DFT results

| crystal | system | theory | remark | surface-normal component of the infrared intensity per cell [km/mol] |
|---|---|---|---|---|
| amorphous SiO2 surface model (OH coverage = 4.1 nm⁻²) | band of the scissor of CH2 bonded to C and N (mixed with the antisymmetric deformation of CH3 bonded to N; the higher in wavenumber of 2 such; one mode per cell) at the reacting site before the step O-H* + O-Hf(NEtMe)3* → (O)2Hf(NEtMe)2* + HNEtMe (earlier: Hf(NEtMe)4 binds at O-H and loses NEtMe as HNEtMe), slab model with a cell area of 1.5 nm² | rev-vdW-DF2 | not checked against measurements; one small patch, and a learned potential made the glass | 0.2 |
| Si(100)-(2×1), with one OH and one H on each dimer, and every OH on the same side of the row | band of the N-C stretch of CH3 bonded to N (mixed with the N-C stretch of CH2 bonded to C and N; skeletal bend at Hf bonded to three N and O; the higher in wavenumber of 2 such; 2 modes per cell) at the reacting site after the step O-H* + Hf(NEtMe)4 → O-Hf(NEtMe)3* + HNEtMe, 1.2 nm² cell | rev-vdW-DF2 | not checked against measurements; the product may have lower forms | 35 |
| β-Si3N4(0001) covered with OH (6.0 nm⁻²) and NH (6.0 nm⁻²) | band of the O-H stretch of hydrogen-bonded OH bonded to Si (9 modes per cell), slab model with a cell area of 1.5 nm² | PBEsol | not checked against measurements | 230 |
| clean Ru(0001) surface | band of the skeletal bend at N bonded to two C and two Ru (mixed with the antisymmetric Ru-N stretch of N bonded to two C and two Ru; one mode per cell) at the reacting site after the step Hf(NMe2)4 → Hf(NMe2)3* + NMe2*, slab model with a cell area of 1.0 nm² | PBEsol | not checked against measurements; the product may have lower forms | 0.1 |